Q: What does r2SCAN meta-GGA give for the Ge5Te6(13-1) surface (space group C2/m)?
A: The surface energy per unit area is 0.12 J/m2.

Q: What does r2SCAN meta-GGA give for the BaS4Sn3(111) surface (space group Pm)?
A: The surface energy per unit area is 0.31 J/m2.

Task: estimate the r2SCAN meta-GGA result for the (010) surface of BaGe2 (space group Pnma).
Answer: surface energy per unit area 0.51 J/m2

Task: estimate the r2SCAN meta-GGA result for the L10 NiPt(001) surface (space group P4/mmm).
Answer: surface energy per unit area 2.37 J/m2

Task: estimate the r2SCAN meta-GGA result for the B8V3W3(111) surface (space group Pmm2).
Answer: surface energy per unit area 2.61 J/m2

Q: What does r2SCAN meta-GGA give for the Ge2O6Si(100) surface (space group Ibam)?
A: The surface energy per unit area is 1.18 J/m2.

Q: What does r2SCAN meta-GGA give for the (11-20) surface of wurtzite BP (space group P63mc)?
A: The surface energy per unit area is 1.73 J/m2.

Task: estimate the r2SCAN+rVV10 result for the AuGaSr(101) surface (space group Pnma).
Answer: surface energy per unit area 0.72 J/m2

Q: What does r2SCAN+rVV10 give for the (111) surface of Hf3Zn3N (space group Fd-3m)?
A: The surface energy per unit area is 2.17 J/m2.

Q: What does r2SCAN meta-GGA give for the hexagonal antiperovskite Ba3NSb(10-10) surface?
A: The surface energy per unit area is 0.45 J/m2.

Q: What does r2SCAN meta-GGA give for the (21-1) surface of Ni3Ir2 (space group C2/m)?
A: The surface energy per unit area is 2.27 J/m2.

Q: What does r2SCAN meta-GGA give for the (001) surface of TiCoNi2 (space group P4/mmm)?
A: The surface energy per unit area is 2.77 J/m2.

Task: estimate the r2SCAN meta-GGA result for the scheelite-type CaO4Se(112) surface.
Answer: surface energy per unit area 0.62 J/m2

Task: estimate the r2SCAN meta-GGA result for the Al2CaS4(001) surface (space group Imma).
Answer: surface energy per unit area 0.15 J/m2

Q: What does r2SCAN meta-GGA give for the CuLa16Si11(100) surface (space group P-4)?
A: The surface energy per unit area is 0.91 J/m2.

Task: estimate the r2SCAN+rVV10 result for the Nb4Ta4Ti(301) surface (space group I4/mmm).
Answer: surface energy per unit area 2.59 J/m2